First-principles data

compound	space group	theory	heat of formation [eV atom⁻¹]	experiment
Sc3SiS2	Immm	DFT (PBEsol)	-1.61	-
RhNi2Ta	#38	r2SCAN+rVV10	-0.44	-
Fe5GaAl2	P4/mmm	DFT (r2SCAN)	0.01	-
InCuCaTe3	#8	r2SCAN+rVV10	-0.70	-
AlCd2AgS4	#8	hybrid DFT (HSE06)	-0.78	-
half-Heusler YPdSb	F-43m	r2SCAN+rVV10	-1.24	-
MgAg2SiTe4	#82	r2SCANh	-0.39	-
ordered HgTe0.75S0.25	#115	r2SCAN+rVV10	-0.15	-
magnesioferrite (magnesium ferrite)	-	r2SCAN+U	-2.07	formation enthalpy = -1427.7 kJ/mol (298 K)
MoScB4	#71	DFT (r2SCAN)	-0.74	-
Ta3Mo3N4	P4mm	r2SCAN+rVV10	-0.93	-
Mn5Fe3	Cmmm	DFT (r2SCAN)	0.07	-